Calculated properties

CaCoRuC2 (space group I-4m2) by r²SCAN → plasma frequency ω<sub>p</sub> 3.87 eV, Fermi-surface rms average of v<sub>F</sub> 4.65 ×10⁵ m/s, λ × ρ<sub>0</sub> 16.2 ×10⁻¹⁶ Ω m², ħω_p,min 3.28 eV, ħω_p (max) 4.14 eV, ρ × λ (best axis) 14.3 ×10⁻¹⁶ Ω m²
ScRhIr2B (space group P4/mmm) by r²SCAN → plasma frequency ω<sub>p</sub> 3.83 eV, Fermi-surface rms average of v<sub>F</sub> 3.92 ×10⁵ m/s, λ × ρ<sub>0</sub> 13.6 ×10⁻¹⁶ Ω m², ħω_p,min 3.80 eV, ħω_p (max) 3.84 eV, ρ × λ (best axis) 13.4 ×10⁻¹⁶ Ω m²
Cu3 Ge1 (space group Imm2, #44) by r²SCAN → plasma frequency ω<sub>p</sub> 7.43 eV, Fermi-surface rms average of v<sub>F</sub> 10.2 ×10⁵ m/s, λ × ρ<sub>0</sub> 9.48 ×10⁻¹⁶ Ω m², ħω_p,min 7.27 eV, ħω_p (max) 7.61 eV, ρ × λ (best axis) 8.96 ×10⁻¹⁶ Ω m²
Ag2 Pd1 Y1 (space group I4/mmm, #139) by r²SCAN → plasma frequency ω<sub>p</sub> 4.73 eV, Fermi-surface rms average of v<sub>F</sub> 7.11 ×10⁵ m/s, λ × ρ<sub>0</sub> 17.1 ×10⁻¹⁶ Ω m², ħω_p,min 4.04 eV, ħω_p (max) 5.04 eV, ρ × λ (best axis) 15.5 ×10⁻¹⁶ Ω m²
Ag3 S2 (space group Fdd2, #43) by r²SCAN → plasma frequency ω<sub>p</sub> 2.82 eV, Fermi-surface rms average of v<sub>F</sub> 3.60 ×10⁵ m/s, λ × ρ<sub>0</sub> 23.6 ×10⁻¹⁶ Ω m², ħω_p,min 1.09 eV, ħω_p (max) 3.54 eV, ρ × λ (best axis) 16.6 ×10⁻¹⁶ Ω m²
Ag2 Al3 Zn2 (space group P2<sub>1</sub>/c, #14) by r²SCAN → plasma frequency ω<sub>p</sub> 5.28 eV, Fermi-surface rms average of v<sub>F</sub> 7.69 ×10⁵ m/s, λ × ρ<sub>0</sub> 14.7 ×10⁻¹⁶ Ω m², ħω_p,min 4.85 eV, ħω_p (max) 5.87 eV, ρ × λ (best axis) 12.3 ×10⁻¹⁶ Ω m²
Hg3 Li5 (space group Cmmm, #65) by r²SCAN → plasma frequency ω<sub>p</sub> 6.48 eV, Fermi-surface rms average of v<sub>F</sub> 9.24 ×10⁵ m/s, λ × ρ<sub>0</sub> 11.2 ×10⁻¹⁶ Ω m², ħω_p,min 6.41 eV, ħω_p (max) 6.59 eV, ρ × λ (best axis) 10.8 ×10⁻¹⁶ Ω m²
Ge1 Rh2 Sc1 (space group Cmcm, #63) by r²SCAN → plasma frequency ω<sub>p</sub> 3.92 eV, Fermi-surface rms average of v<sub>F</sub> 4.42 ×10⁵ m/s, λ × ρ<sub>0</sub> 15.5 ×10⁻¹⁶ Ω m², ħω_p,min 3.48 eV, ħω_p (max) 4.25 eV, ρ × λ (best axis) 13.6 ×10⁻¹⁶ Ω m²
Fe1 O6 Pt2 (space group P-31m, #162) by r²SCAN → plasma frequency ω<sub>p</sub> 1.03 eV, Fermi-surface rms average of v<sub>F</sub> 1.09 ×10⁵ m/s, λ × ρ<sub>0</sub> 54.8 ×10⁻¹⁶ Ω m², ħω_p,min 0.91 eV, ħω_p (max) 1.24 eV, ρ × λ (best axis) 38.6 ×10⁻¹⁶ Ω m²
Mn4 S8 Y1 (space group R-3m, #166) by r²SCAN → plasma frequency ω<sub>p</sub> 1.96 eV, Fermi-surface rms average of v<sub>F</sub> 2.53 ×10⁵ m/s, λ × ρ<sub>0</sub> 34.7 ×10⁻¹⁶ Ω m², ħω_p,min 1.49 eV, ħω_p (max) 2.16 eV, ρ × λ (best axis) 29.8 ×10⁻¹⁶ Ω m²
Ba4 Br1 I1 Se2 (space group P2/m, #10) by r2SCAN+rVV10 → plasma frequency ω<sub>p</sub> 3.36 eV, Fermi-surface rms average of v<sub>F</sub> 5.98 ×10⁵ m/s, λ × ρ<sub>0</sub> 27.5 ×10⁻¹⁶ Ω m², ħω_p,min 3.27 eV, ħω_p (max) 3.48 eV, ρ × λ (best axis) 26.1 ×10⁻¹⁶ Ω m²
Ge2 Ru2 Y3 (space group Pbcm, #57) by r²SCAN → plasma frequency ω<sub>p</sub> 1.89 eV, Fermi-surface rms average of v<sub>F</sub> 2.70 ×10⁵ m/s, λ × ρ<sub>0</sub> 41.8 ×10⁻¹⁶ Ω m², ħω_p,min 1.13 eV, ħω_p (max) 2.70 eV, ρ × λ (best axis) 22.9 ×10⁻¹⁶ Ω m²